We ran DFT (r2SCAN) on an O atom (neighbours Ga at 1.90 Å (which has 5 O), Zn at 1.98 Å (5 O), In at 2.10 Å (4 O); H at 2.25 Å; 2.25 Å from the defect) at an O vacancy holding two H (charge +1; as two H on metals; the missing O was bonded to 2 In, 1 Ga and 1 Zn; nearest metals In at 2.1 Å, Zn at 2.2 Å, Ga at 2.3 Å, In at 2.7 Å and Zn at 3.1 Å) in InGaZnO4 with an amorphous structure (remark: a learned potential made the glass; the structure isn't a minimum in HSE06; this form is never the stable one in HSE06) and found that its s-orbital spin population in the atom's PAW sphere is 0.005 electrons and its p-projected spin density integrated over the atomic PAW sphere is 0.096 electrons.